Simulation summary

LDA on r²SCAN+rVV10 geometries gives the SrVO3(001)/Pca2_1-ZrO2(001)/SrVO3(001) heterostructure in short circuit with VO2 electrode termination at both interfaces (8 cation planes thick, cubic perovskite SrVO3 strained to fit the film, abrupt single-domain model, polarization counted from cubic fluorite) (remark: the same calculation in r2SCAN+rVV10 missed its lab check; the electrode is strained by up to 6.3%; an electrode reconstructed; sensitive to spin; includes any change in the interface's bonding) a change in electron Schottky barrier height on polarization reversal (P away from minus toward the electrode) of -1.07 eV.
RPBE on r²SCAN+rVV10 geometries predicts that a shorted capacitor of polar (Pca21) Hf0.5Zr0.5O2 (001) between Si-ended MoSi2(001) electrodes (8 cation planes thick, ordered alloy, tetragonal MoSi2 strained to fit the film, abrupt single-domain model, polarization counted from cubic fluorite) (remark: the same calculation in r2SCAN+rVV10 missed its lab check; includes any change in the interface's bonding) has a change in electron Schottky barrier height on polarization reversal (P away from minus toward the electrode) of -0.66 eV.
TASK on r²SCAN+rVV10 geometries predicts that a shorted SrRuO3(001)/PbTiO3(001)/SrRuO3(001) MFM stack (tetragonal P4mm ferroelectric, SrO electrode termination) (abrupt interfaces, cubic-phase perovskite SrRuO3 strained to match a single-domain, TiO2-terminated film of 25 cation planes) (remark: the same calculation in r2SCAN+rVV10 missed its lab check; sensitive to spin; carriers spilled into the film in r2SCAN+rVV10, so barriers and fields reflect a pinned band edge, not the interface; includes any change in the interface's bonding) has a change in electron Schottky barrier height on polarization reversal (P away from minus toward the electrode) of 2.33 eV.
PBEsol on r²SCAN+rVV10 geometries gives a (001)-oriented ferroelectric KNbO3 film (P4mm) sandwiched between short-circuited TiN(001) electrodes (17 cation planes thick, ending in NbO2, rock-salt TiN strained to fit the film, abrupt single-domain model) (remark: the same calculation in r2SCAN+rVV10 missed its lab check; the electrode is strained by up to 6.0%; sensitive to the k-mesh; carriers spilled into the film in r2SCAN+rVV10, so barriers and fields reflect a pinned band edge, not the interface; includes any change in the interface's bonding) a change in electron Schottky barrier height on polarization reversal (P away from minus toward the electrode) of 0.02 eV.
r²SCAN+rVV10 predicts that a shorted LaNiO3(001)/BaTiO3(001)/LaNiO3(001) MFM stack (tetragonal P4mm ferroelectric, LaO electrode termination) (abrupt interfaces, cubic-phase perovskite LaNiO3 strained to match a single-domain, TiO2-terminated film of 17 cation planes) (remark: this method missed its lab check; carriers spilled into the film in r2SCAN+rVV10, so barriers and fields reflect a pinned band edge, not the interface; includes any change in the interface's bonding) has a change in electron Schottky barrier height on polarization reversal (P away from minus toward the electrode) of 0.71 eV, a ferroelectric modulation of the electron barrier height after scaling to a thick film (polarisation away from minus towards the electrode) of 1.34 eV and an effective screening length of the metal–ferroelectric interface of 0.172 Å.
TASK on r²SCAN+rVV10 geometries gives a shorted metal-ferroelectric-metal structure of Pca2_1 Hf0.5Zr0.5O2(111) with Ru(0001) as top and bottom electrodes (6 cation planes thick, ordered alloy, hcp Ru strained to fit the film, abrupt single-domain model, polarization counted from cubic fluorite, with 1/2 F added for each outermost cation at its top interface, at the top electrode) (remark: the same calculation in r2SCAN+rVV10 missed its lab check; includes any change in the interface's bonding) a change in electron Schottky barrier height on polarization reversal (P away from minus toward the electrode) of -0.51 eV.
TASK on r²SCAN+rVV10 geometries predicts that the Al(111)/wz-Al0.67Sc0.33N(0001)/Al(111) heterostructure under short-circuit conditions (8 cation planes thick, ordered alloy with zigzag chains of the rarer cation, fcc Al strained to fit the film, abrupt single-domain model, with 1 N added for each outermost cation at its top interface, at the top electrode) (remark: the same calculation in r2SCAN+rVV10 missed its lab check; an electrode reconstructed; a band edge is near the Fermi level in r2SCAN+rVV10, so carriers may spill into the film; includes any change in the interface's bonding) has a change in electron Schottky barrier height on polarization reversal (P away from minus toward the electrode) of 1.70 eV.
PBEsol on r²SCAN+rVV10 geometries predicts that a short-circuited TaN(111)/Al0.75Y0.25N(0001)/TaN(111) capacitor with a wurtzite film and Ta-terminated electrodes (t_FE = 8 cation layers, ordered alloy (minority-cation zigzag chains), B1-TaN strained to match the FE, single domain, abrupt electrode/FE interfaces) (remark: the same calculation in r2SCAN+rVV10 missed its lab check; the electrode is strained by up to 7.8%; an electrode reconstructed; includes any change in the interface's bonding) has a change in electron Schottky barrier height on polarization reversal (P away from minus toward the electrode) of -0.37 eV.
LDA on r²SCAN+rVV10 geometries gives a shorted capacitor of wurtzite Al0.75Sc0.25N (0001) between Zr-ended ZrN(111) electrodes (8 cation planes thick, ordered alloy with zigzag chains of the rarer cation, rock-salt ZrN strained to fit the film, abrupt single-domain model) (remark: the same calculation in r2SCAN+rVV10 missed its lab check; a band edge is near the Fermi level in r2SCAN+rVV10, so carriers may spill into the film; includes any change in the interface's bonding) a change in electron Schottky barrier height on polarization reversal (P away from minus toward the electrode) of -1.03 eV.
RPBE on r²SCAN+rVV10 geometries gives a shorted capacitor of wurtzite AlN (0001) between Nb-ended NbN(111) electrodes (8 cation planes thick, rock-salt NbN strained to fit the film, abrupt single-domain model) (remark: the same calculation in r2SCAN+rVV10 missed its lab check; an electrode reconstructed; includes any change in the interface's bonding) a change in electron Schottky barrier height on polarization reversal (P away from minus toward the electrode) of 0.47 eV.
PBEsol with a finer k-mesh on r²SCAN+rVV10 geometries gives the W(110)/wz-AlN(0001)/W(110) heterostructure under short-circuit conditions (monodomain ferroelectric 6 cation layers thick, bcc W strained to be commensurate with it, sharp interfaces) (remark: the same calculation in r2SCAN+rVV10 missed its lab check; the film is so thin that its interfaces distort its middle; includes any change in the interface's bonding) a change in electron Schottky barrier height on polarization reversal (P away from minus toward the electrode) of -0.77 eV.
r²SCAN+rVV10 predicts that a shorted PbTiO3-based FeCAP (P4mm phase, (001) orientation) with Pt(001) electrodes (17 cation planes thick, ending in TiO2, fcc Pt strained to fit the film, abrupt single-domain model, with Zr in place of all the outermost cations at its top interface, at the top electrode) (remark: this method missed its lab check; a band edge is near the Fermi level in r2SCAN+rVV10, so carriers may spill into the film; includes any change in the interface's bonding) has a change in electron Schottky barrier height on polarization reversal (P away from minus toward the electrode) of -1.31 eV, a ferroelectric modulation of the electron barrier height after scaling to a thick film (polarisation away from minus towards the electrode) of -1.24 eV and an effective screening length of the metal–ferroelectric interface of -0.060 Å.
TASK on r²SCAN+rVV10 geometries predicts that a short-circuited HfN(111)/Al0.67Sc0.33N(0001)/HfN(111) capacitor with a wurtzite film and N-terminated electrodes (t_FE = 8 cation layers, ordered alloy (minority-cation zigzag chains), B1-HfN strained to match the FE, single domain, abrupt electrode/FE interfaces) (remark: the same calculation in r2SCAN+rVV10 missed its lab check; an electrode reconstructed; includes any change in the interface's bonding) has a change in electron Schottky barrier height on polarization reversal (P away from minus toward the electrode) of 0.93 eV.
LDA on r²SCAN+rVV10 geometries predicts that a shorted capacitor of tetragonal (P4mm) BaTiO3 (001) between Pd(001) electrodes (17 cation planes thick, ending in BaO, fcc Pd strained to fit the film, abrupt single-domain model) (remark: the same calculation in r2SCAN+rVV10 missed its lab check; includes any change in the interface's bonding) has a change in electron Schottky barrier height on polarization reversal (P away from minus toward the electrode) of 0.28 eV.
TASK on r²SCAN+rVV10 geometries gives a wurtzite Al0.67Sc0.33N (0001) film sandwiched between short-circuited RuO2-terminated SrRuO3(001) electrodes (8 cation planes thick, ordered alloy with zigzag chains of the rarer cation, cubic perovskite SrRuO3 strained to fit the film, single domain) (remark: the same calculation in r2SCAN+rVV10 missed its lab check; the electrode is strained by up to 6.2%; an electrode reconstructed; an interface reacted; a band edge is near the Fermi level in r2SCAN+rVV10, so carriers may spill into the film; includes any change in the interface's bonding) a change in electron Schottky barrier height on polarization reversal (P away from minus toward the electrode) of 1.49 eV.
RPBE on r²SCAN+rVV10 geometries gives the Mo(111)/wz-Al0.86Sc0.14N(0001)/Mo(111) heterostructure under short-circuit conditions (single-domain ordered alloy film of 8 cation planes, less abundant cation in zigzag chains, atomically sharp contacts to bcc molybdenum strained to the film) (remark: the same calculation in r2SCAN+rVV10 missed its lab check; the electrode is strained by up to 5.8%; includes any change in the interface's bonding) a change in electron Schottky barrier height on polarization reversal (P away from minus toward the electrode) of 0.25 eV.
r²SCAN+rVV10 predicts that an MFM capacitor at V = 0 (film: Pca21 HfO2 (001), both electrodes: ZrB2 (0001) with B termination) (8 cation layers, mismatch taken up by straining the AlB2-type ZrB2, abrupt interfaces, no domain walls, P = 0 taken at cubic fluorite) (remark: this method missed its lab check; includes any change in the interface's bonding) has a change in electron Schottky barrier height on polarization reversal (P away from minus toward the electrode) of -0.74 eV, a ferroelectric modulation of the electron barrier height after scaling to a thick film (polarisation away from minus towards the electrode) of -0.61 eV and an effective screening length of the metal–ferroelectric interface of -0.049 Å.
PBEsol on r²SCAN+rVV10 geometries predicts that a shorted metal-ferroelectric-metal structure of Pca2_1 Hf0.5Zr0.5O2(001) with Mo(110) as top and bottom electrodes (8 cation planes thick, ordered alloy, bcc Mo strained to fit the film, single domain, polarization counted from cubic fluorite, with Si in place of all the outermost cations at its top interface, at the bottom electrode) (remark: the same calculation in r2SCAN+rVV10 missed its lab check; an interface reacted; includes any change in the interface's bonding) has a change in electron Schottky barrier height on polarization reversal (P away from minus toward the electrode) of 0.05 eV.
PBEsol with a finer k-mesh on r²SCAN+rVV10 geometries gives the LaNiO3(001)/Pca2_1-Hf0.5Zr0.5O2(001)/LaNiO3(001) heterostructure in short circuit with NiO2 electrode termination at both interfaces (8 cation planes thick, ordered alloy, cubic perovskite LaNiO3 strained to fit the film, abrupt single-domain model, polarization counted from cubic fluorite) (remark: the same calculation in r2SCAN+rVV10 missed its lab check; the electrode is strained by up to 6.2%; an electrode reconstructed; a band edge is near the Fermi level in r2SCAN+rVV10, so carriers may spill into the film; includes any change in the interface's bonding) a change in electron Schottky barrier height on polarization reversal (P away from minus toward the electrode) of 0.23 eV.
PBEsol on r²SCAN+rVV10 geometries predicts that FE ZrO2(111) (Pca2_1) between (111)-oriented platinum plates with no voltage across them (6 cation layers thick, fcc Pt strained to match the film, abrupt interfaces, single domain, polarization referenced to cubic fluorite) (remark: the same calculation in r2SCAN+rVV10 missed its lab check; includes any change in the interface's bonding) has a change in electron Schottky barrier height on polarization reversal (P away from minus toward the electrode) of 0.08 eV.
PBEsol on r²SCAN+rVV10 geometries predicts that a shorted metal-ferroelectric-metal structure of Pca2_1 ZrO2(001) with V(110) as top and bottom electrodes (abrupt single-domain model, 8 cation planes across the film, bcc V lattice-matched to the film by strain, cubic fluorite as the polarization reference) (remark: the same calculation in r2SCAN+rVV10 missed its lab check; a band edge is near the Fermi level in r2SCAN+rVV10, so carriers may spill into the film; includes any change in the interface's bonding) has a change in electron Schottky barrier height on polarization reversal (P away from minus toward the electrode) of 0.50 eV.
RPBE on r²SCAN+rVV10 geometries predicts that a shorted capacitor of polar (Pca21) HfO2 (001) between Ir(111) electrodes (8 cation planes thick, fcc Ir strained to fit the film, abrupt single-domain model, polarization counted from cubic fluorite) (remark: the same calculation in r2SCAN+rVV10 missed its lab check; the electrode is strained by up to 6.4%; includes any change in the interface's bonding) has a change in electron Schottky barrier height on polarization reversal (P away from minus toward the electrode) of -0.06 eV.
PBEsol on r²SCAN+rVV10 geometries predicts that an MFM capacitor of tetragonal (P4mm) BaTiO3 (001) with its Ir-terminated IrAl(001) top and bottom electrodes shorted (ferroelectric thickness 17 cation layers, TiO2 terminal planes, CsCl-structure IrAl contacts strained to match the film, ideally abrupt interfaces, one domain) (remark: the same calculation in r2SCAN+rVV10 missed its lab check; the electrode is strained by up to 6.2%; carriers spilled into the film in r2SCAN+rVV10, so barriers and fields reflect a pinned band edge, not the interface; includes any change in the interface's bonding) has a change in electron Schottky barrier height on polarization reversal (P away from minus toward the electrode) of 0.44 eV.
RPBE on r²SCAN+rVV10 geometries predicts that a short-circuited TiC(111)/GaN(0001)/TiC(111) capacitor with a wurtzite film and Ti-terminated electrodes (8 cation layers, mismatch taken up by straining the rock-salt TiC, abrupt interfaces, no domain walls) (remark: the same calculation in r2SCAN+rVV10 missed its lab check; a band edge is near the Fermi level in r2SCAN+rVV10, so carriers may spill into the film; includes any change in the interface's bonding) has a change in electron Schottky barrier height on polarization reversal (P away from minus toward the electrode) of -0.84 eV.
PBEsol on r²SCAN+rVV10 geometries gives an MFM capacitor of tetragonal (P4mm) BaTiO3 (001) with its Co-terminated CoAl(001) top and bottom electrodes shorted (16 cation planes thick, ending in TiO2 below and BaO above, CsCl-type CoAl strained to fit the film, abrupt single-domain model, at the bottom electrode) (remark: the same calculation in r2SCAN+rVV10 missed its lab check; carriers spilled into the film in r2SCAN+rVV10, so barriers and fields reflect a pinned band edge, not the interface; sensitive to spin; includes any change in the interface's bonding) a change in electron Schottky barrier height on polarization reversal (P away from minus toward the electrode) of 0.55 eV.
r²SCAN+rVV10 gives a shorted capacitor of wurtzite Al0.67Sc0.33N (0001) between Ta-ended TaC(111) electrodes (8 cation planes thick, ordered alloy with zigzag chains of the rarer cation, rock-salt TaC strained to fit the film, abrupt single-domain model) (remark: this method missed its lab check; carriers spilled into the film in r2SCAN+rVV10, so barriers and fields reflect a pinned band edge, not the interface; includes any change in the interface's bonding) a change in electron Schottky barrier height on polarization reversal (P away from minus toward the electrode) of 1.23 eV, a ferroelectric modulation of the electron barrier height after scaling to a thick film (polarisation away from minus towards the electrode) of 1.41 eV and an effective screening length of the metal–ferroelectric interface of 0.059 Å.
TASK on r²SCAN+rVV10 geometries predicts that an MFM capacitor at V = 0 (film: Pca21 Hf0.5Zr0.5O2 (001), both electrodes: TiN (111) with Ti termination) (cation-ordered monodomain film of 8 cation layers, rocksalt TiN electrodes strained to the film lattice, sharp interfaces, P relative to cubic fluorite) (remark: the same calculation in r2SCAN+rVV10 missed its lab check; includes any change in the interface's bonding) has a change in electron Schottky barrier height on polarization reversal (P away from minus toward the electrode) of 0.44 eV.
RPBE on r²SCAN+rVV10 geometries predicts that the Pt(001)/wz-AlN(0001)/Pt(001) heterostructure under short-circuit conditions (ferroelectric: 8 cation layers, single domain, electrodes: FCC Pt strained to the ferroelectric, interfaces: abrupt) (remark: the same calculation in r2SCAN+rVV10 missed its lab check; includes any change in the interface's bonding) has a change in electron Schottky barrier height on polarization reversal (P away from minus toward the electrode) of -0.15 eV.
PBEsol on r²SCAN+rVV10 geometries predicts that a shorted SrRuO3(001)/BaTiO3(001)/SrRuO3(001) MFM stack (tetragonal P4mm ferroelectric, RuO2 electrode termination) (abrupt interfaces, cubic-phase perovskite SrRuO3 strained to match a single-domain, BaO-terminated film of 17 cation planes) (remark: the same calculation in r2SCAN+rVV10 missed its lab check; sensitive to spin; a band edge may be pinned at the Fermi level; includes any change in the interface's bonding) has a change in electron Schottky barrier height on polarization reversal (P away from minus toward the electrode) of 0.68 eV.
LDA on r²SCAN+rVV10 geometries gives the Rh(110)/wz-AlN(0001)/Rh(110) heterostructure under short-circuit conditions (ferroelectric: 8 cation layers, single domain, electrodes: FCC Rh strained to the ferroelectric, interfaces: abrupt) (remark: the same calculation in r2SCAN+rVV10 missed its lab check; includes any change in the interface's bonding) a change in electron Schottky barrier height on polarization reversal (P away from minus toward the electrode) of 0.95 eV.
LDA on r²SCAN+rVV10 geometries gives a shorted capacitor of tetragonal (P4mm) BaTiO3 (001) between Al(001) electrodes (17 cation planes thick, ending in BaO, fcc Al strained to fit the film, abrupt single-domain model) (remark: the same calculation in r2SCAN+rVV10 missed its lab check; an electrode reconstructed; sensitive to spin; carriers spilled into the film in r2SCAN+rVV10, so barriers and fields reflect a pinned band edge, not the interface; rough, as the potential in the film isn't linear; includes any change in the interface's bonding) a change in electron Schottky barrier height on polarization reversal (P away from minus toward the electrode) of 0.01 eV.
LDA on r²SCAN+rVV10 geometries predicts that a shorted capacitor of tetragonal (P4mm) KNbO3 (001) between Pd(001) electrodes (17 cation planes thick, ending in NbO2, fcc Pd strained to fit the film, abrupt single-domain model) (remark: the same calculation in r2SCAN+rVV10 missed its lab check; sensitive to the k-mesh; carriers spilled into the film in r2SCAN+rVV10, so barriers and fields reflect a pinned band edge, not the interface; includes any change in the interface's bonding) has a change in electron Schottky barrier height on polarization reversal (P away from minus toward the electrode) of 0.33 eV.